Mg3Fe3(PO4)4 [P1]
functional: r²SCAN+U and HSE06
remark: signs depend on the cell's orientation
piezoelectric charge constant (d11): -0.2 pC/N
piezoelectric charge constant (d12): 0.0 pC/N
piezoelectric charge constant (d13): 0.4 pC/N
piezoelectric charge constant (d14): 0.3 pC/N
piezoelectric charge constant (d15): -0.2 pC/N
piezoelectric charge constant (d16): 0.3 pC/N

WOF3 [P212121]
functional: r²SCAN+U and HSE06
remark: signs depend on the cell's orientation
piezoelectric charge constant (d14): -2.4 pC/N
piezoelectric charge constant (d25): -2.7 pC/N
piezoelectric charge constant (d36): 1.6 pC/N

Zn3In2O6 [R3m]
functional: r2SCAN
remark: signs depend on the cell's orientation
piezoelectric charge constant (d15): -0.7 pC/N
piezoelectric charge constant (d22): -0.7 pC/N
piezoelectric charge constant (d31): -0.5 pC/N
piezoelectric charge constant (d33): 3.8 pC/N

wurtzite BeTe
functional: r2SCAN
remark: signs depend on the cell's orientation
piezoelectric charge constant (d15): 2.8 pC/N
piezoelectric charge constant (d31): 1.3 pC/N
piezoelectric charge constant (d33): -3.0 pC/N

alpha-Li3AlF6
functional: r2SCAN
remark: signs depend on the cell's orientation
piezoelectric charge constant (d15): 1.0 pC/N
piezoelectric charge constant (d24): -4.2 pC/N
piezoelectric charge constant (d31): -0.2 pC/N
piezoelectric charge constant (d32): -1.3 pC/N
piezoelectric charge constant (d33): 0.4 pC/N

Zr2NiRuSb2 [I-42d, no. 122]
functional: r2SCAN
remark: signs depend on the cell's orientation
piezoelectric charge constant (d14): 4.9 pC/N
piezoelectric charge constant (d36): 5.7 pC/N

TlCd(NO2)3 [R3]
functional: r2SCAN
remark: signs depend on the cell's orientation
piezoelectric charge constant (d11): -5.6 pC/N
piezoelectric charge constant (d14): 1.9 pC/N
piezoelectric charge constant (d15): -2.8 pC/N
piezoelectric charge constant (d22): -0.8 pC/N
piezoelectric charge constant (d31): -1.3 pC/N
piezoelectric charge constant (d33): -2.1 pC/N

CdZn4Te4Se [Imm2]
functional: r²SCAN+rVV10 and r²SCAN
remark: signs depend on the cell's orientation
piezoelectric charge constant (d15): -0.1 pC/N
piezoelectric charge constant (d24): 0.4 pC/N
piezoelectric charge constant (d31): 0.0 pC/N
piezoelectric charge constant (d32): 0.0 pC/N
piezoelectric charge constant (d33): 0.1 pC/N

Rb3V5O14 [P31m]
functional: r2SCAN
remark: signs depend on the cell's orientation
piezoelectric charge constant (d11): 2.4 pC/N
piezoelectric charge constant (d15): 24.8 pC/N
piezoelectric charge constant (d31): -0.9 pC/N
piezoelectric charge constant (d33): 13.9 pC/N

Ga3PSe3 [Pmn21, no. 31]
functional: r2SCAN
remark: signs depend on the cell's orientation
piezoelectric charge constant (d15): 6.2 pC/N
piezoelectric charge constant (d24): 5.4 pC/N
piezoelectric charge constant (d31): 1.3 pC/N
piezoelectric charge constant (d32): 0.8 pC/N
piezoelectric charge constant (d33): -0.5 pC/N

BaBi2Ga2O7 [C2, no. 5]
functional: r2SCAN
remark: signs depend on the cell's orientation
piezoelectric charge constant (d14): 8.0 pC/N
piezoelectric charge constant (d16): 9.0 pC/N
piezoelectric charge constant (d21): 1.8 pC/N
piezoelectric charge constant (d22): -3.5 pC/N
piezoelectric charge constant (d23): 11.0 pC/N
piezoelectric charge constant (d25): 0.8 pC/N

Ca4Bi6O13 [Amm2]
functional: r2SCAN
remark: signs depend on the cell's orientation
piezoelectric charge constant (d15): -0.3 pC/N
piezoelectric charge constant (d24): -14.8 pC/N
piezoelectric charge constant (d31): 8.3 pC/N
piezoelectric charge constant (d32): -12.4 pC/N
piezoelectric charge constant (d33): -3.4 pC/N

LiSr4Si4N8F [P4nc]
functional: r2SCAN
remark: signs depend on the cell's orientation
piezoelectric charge constant (d15): -0.9 pC/N
piezoelectric charge constant (d31): 0.2 pC/N
piezoelectric charge constant (d33): -0.6 pC/N

half-Heusler TiPdSn [F-43m]
functional: r2SCAN
remark: signs depend on the cell's orientation
piezoelectric charge constant (d14): -4.3 pC/N

La3MgAlS7 [P63, no. 173]
functional: r2SCAN
remark: signs depend on the cell's orientation
piezoelectric charge constant (d14): -0.9 pC/N
piezoelectric charge constant (d15): 2.4 pC/N
piezoelectric charge constant (d31): 15.3 pC/N
piezoelectric charge constant (d33): -46.9 pC/N

Sr2MnZrS5 [Cmc21]
functional: r²SCAN and PBEsol+U
remark: signs depend on the cell's orientation
piezoelectric charge constant (d15): 9.8 pC/N
piezoelectric charge constant (d24): 3.8 pC/N
piezoelectric charge constant (d31): -1.7 pC/N
piezoelectric charge constant (d32): -3.1 pC/N
piezoelectric charge constant (d33): 21.7 pC/N

La2Se2S [Cmc21, no. 36]
functional: r²SCAN+rVV10 and r²SCAN
remark: signs depend on the cell's orientation
piezoelectric charge constant (d15): -3.0 pC/N
piezoelectric charge constant (d24): -2.3 pC/N
piezoelectric charge constant (d31): -8.5 pC/N
piezoelectric charge constant (d32): -1.6 pC/N
piezoelectric charge constant (d33): 11.7 pC/N

W3MoTe4Se4 [P3m1, no. 156]
functional: r²SCAN+rVV10 and r²SCAN
remark: signs depend on the cell's orientation
piezoelectric charge constant (d15): 0.0 pC/N
piezoelectric charge constant (d22): 0.4 pC/N
piezoelectric charge constant (d31): 0.0 pC/N
piezoelectric charge constant (d33): 0.1 pC/N

K2Zn4Mn2Si4O15 [Imm2, no. 44]
functional: r²SCAN+U and HSE06
remark: signs depend on the cell's orientation
piezoelectric charge constant (d15): 0.2 pC/N
piezoelectric charge constant (d24): 1.0 pC/N
piezoelectric charge constant (d31): 1.3 pC/N
piezoelectric charge constant (d32): 0.4 pC/N
piezoelectric charge constant (d33): -0.8 pC/N

Cu3NbTe3Se [R3m, no. 160]
functional: r²SCAN+rVV10 and r²SCAN
remark: signs depend on the cell's orientation
piezoelectric charge constant (d15): 3.4 pC/N
piezoelectric charge constant (d22): 1.3 pC/N
piezoelectric charge constant (d31): 0.8 pC/N
piezoelectric charge constant (d33): -3.3 pC/N

BaLaMnNbO6 [P1]
functional: r²SCAN+U and HSE06
remark: signs depend on the cell's orientation
piezoelectric charge constant (d31): 3.1 pC/N
piezoelectric charge constant (d32): -1.2 pC/N
piezoelectric charge constant (d33): -6.9 pC/N
piezoelectric charge constant (d34): 10.2 pC/N
piezoelectric charge constant (d35): 1.1 pC/N
piezoelectric charge constant (d36): 1.4 pC/N

Ga4GeSb2Te [I-42m, no. 121]
functional: r²SCAN+rVV10 and r²SCAN
remark: signs depend on the cell's orientation
piezoelectric charge constant (d14): 6.5 pC/N
piezoelectric charge constant (d36): 7.0 pC/N

CuFeAlO4 [P21, no. 4]
functional: r²SCAN+U and HSE06
remark: signs depend on the cell's orientation
piezoelectric charge constant (d14): -1.1 pC/N
piezoelectric charge constant (d16): 0.0 pC/N
piezoelectric charge constant (d21): 0.1 pC/N
piezoelectric charge constant (d22): 0.4 pC/N
piezoelectric charge constant (d23): -0.8 pC/N
piezoelectric charge constant (d25): -1.5 pC/N

CdZnO2 [Pna21, no. 33]
functional: r2SCAN
remark: signs depend on the cell's orientation
piezoelectric charge constant (d15): -21.5 pC/N
piezoelectric charge constant (d24): -18.7 pC/N
piezoelectric charge constant (d31): -9.4 pC/N
piezoelectric charge constant (d32): -12.9 pC/N
piezoelectric charge constant (d33): 23.8 pC/N

MgCdS2 [I-42d, no. 122]
functional: r2SCAN
remark: signs depend on the cell's orientation
piezoelectric charge constant (d14): 10.7 pC/N
piezoelectric charge constant (d36): 10.2 pC/N

CdAlBiTe [R3m, no. 160]
functional: r²SCAN+rVV10 and r²SCAN
remark: signs depend on the cell's orientation
piezoelectric charge constant (d15): 1.7 pC/N
piezoelectric charge constant (d22): 1.2 pC/N
piezoelectric charge constant (d31): 0.6 pC/N
piezoelectric charge constant (d33): -0.2 pC/N

Ag2SnTeS2 [Cmc21, no. 36]
functional: r²SCAN+rVV10 and r²SCAN
remark: signs depend on the cell's orientation
piezoelectric charge constant (d15): -8.9 pC/N
piezoelectric charge constant (d24): -16.5 pC/N
piezoelectric charge constant (d31): -3.7 pC/N
piezoelectric charge constant (d32): -8.2 pC/N
piezoelectric charge constant (d33): 9.0 pC/N

Sr2LaTaN4 [Pmn21, no. 31]
functional: r2SCAN
remark: signs depend on the cell's orientation
piezoelectric charge constant (d15): 7.4 pC/N
piezoelectric charge constant (d24): 3.7 pC/N
piezoelectric charge constant (d31): 13.7 pC/N
piezoelectric charge constant (d32): 25.8 pC/N
piezoelectric charge constant (d33): -53.5 pC/N

Na6MnO4 [P63mc, no. 186]
functional: r²SCAN+U and HSE06
remark: signs depend on the cell's orientation
piezoelectric charge constant (d15): 5.6 pC/N
piezoelectric charge constant (d31): 1.8 pC/N
piezoelectric charge constant (d33): -4.0 pC/N

Li8CoO6 [P63cm]
functional: r²SCAN+U and HSE06
remark: signs depend on the cell's orientation
piezoelectric charge constant (d15): -0.8 pC/N
piezoelectric charge constant (d31): -0.7 pC/N
piezoelectric charge constant (d33): -0.1 pC/N

Ag2CdSiTeSe3 [Cm, no. 8]
functional: r²SCAN+rVV10 and r²SCAN
remark: signs depend on the cell's orientation
piezoelectric charge constant (d31): 4.1 pC/N
piezoelectric charge constant (d32): -5.3 pC/N
piezoelectric charge constant (d33): 1.0 pC/N
piezoelectric charge constant (d35): -1.8 pC/N

SrAg2TiS4 [I222, no. 23]
functional: r2SCAN
remark: signs depend on the cell's orientation
piezoelectric charge constant (d14): 18.3 pC/N
piezoelectric charge constant (d25): 19.4 pC/N
piezoelectric charge constant (d36): 7.2 pC/N